[RPBE] hexagonal Pd2PtSn3(10-10) surface (space group P6_3/mcm): carbon adsorption energy calculated with the RPBE functional = 4.33 eV, CH3 adsorption energy (RPBE) = 0.96 eV, RPBE adsorption energy of C relative to that of CH3 = 3.37 eV
[RPBE] orthorhombic SmNi4Sn(010) surface (space group Cmmm): carbon adsorption energy calculated with the RPBE functional = 1.43 eV, oxygen adsorption energy calculated with the RPBE functional = -1.04 eV, ΔE_C* − ΔE_O* (RPBE) = 2.47 eV
[RPBE] Pt4PbP6 (space group C2/c), (001) surface: carbon adsorption energy calculated with the RPBE functional = 3.06 eV, CH3 adsorption energy (RPBE) = -0.21 eV, RPBE adsorption energy of C relative to that of CH3 = 3.27 eV
[RPBE] tetragonal Mo2ReSi6(110) surface (space group I4/mmm): carbon adsorption energy calculated with the RPBE functional = 1.74 eV, oxygen adsorption energy calculated with the RPBE functional = -0.50 eV, ΔE_C* − ΔE_O* (RPBE) = 2.24 eV
[RPBE] Mn3Ni4Sb3 (space group Imm2), (110) surface: carbon adsorption energy calculated with the RPBE functional = 1.98 eV, oxygen adsorption energy calculated with the RPBE functional = -0.41 eV, ΔE_C* − ΔE_O* (RPBE) = 2.38 eV
[RPBE] cubic TmNi4Zn(111) surface (space group F-43m): carbon adsorption energy calculated with the RPBE functional = 1.86 eV, oxygen adsorption energy calculated with the RPBE functional = -0.50 eV, ΔE_C* − ΔE_O* (RPBE) = 2.36 eV
[RPBE] tetragonal PrNi2Ge2(103) surface (space group I4/mmm): carbon adsorption energy calculated with the RPBE functional = 2.82 eV, CH3 adsorption energy (RPBE) = 0.93 eV, RPBE adsorption energy of C relative to that of CH3 = 1.89 eV
[RPBE] Lu2CuAgPb2 (space group P3m1), (01-12) surface: carbon adsorption energy calculated with the RPBE functional = 2.35 eV
[RPBE] tetragonal Th2Rh2In(201) surface (space group P4/mbm): carbon adsorption energy calculated with the RPBE functional = 2.55 eV
[RPBE] CoZnGe (space group P4/nmm), (001) surface: carbon adsorption energy calculated with the RPBE functional = 3.59 eV, CH3 adsorption energy (RPBE) = 0.60 eV, RPBE adsorption energy of C relative to that of CH3 = 2.98 eV
[RPBE] tetragonal ThNi2B2C(112) surface (space group I4/mmm): carbon adsorption energy calculated with the RPBE functional = 2.64 eV
[RPBE] orthorhombic MoNiP(210) surface (space group Pnma): carbon adsorption energy calculated with the RPBE functional = 2.33 eV, oxygen adsorption energy calculated with the RPBE functional = -0.38 eV, ΔE_C* − ΔE_O* (RPBE) = 2.71 eV
[RPBE] CoNiSi (space group Pnma), (013) surface: carbon adsorption energy calculated with the RPBE functional = 2.34 eV, oxygen adsorption energy calculated with the RPBE functional = -0.12 eV, ΔE_C* − ΔE_O* (RPBE) = 2.47 eV
[RPBE] Ni2GaAlSi (space group P3m1), (01-11) surface: carbon adsorption energy calculated with the RPBE functional = 3.08 eV, oxygen adsorption energy calculated with the RPBE functional = -0.25 eV, ΔE_C* − ΔE_O* (RPBE) = 3.33 eV
[RPBE] orthorhombic ThIr2B2(111) surface (space group Fddd): carbon adsorption energy calculated with the RPBE functional = 2.10 eV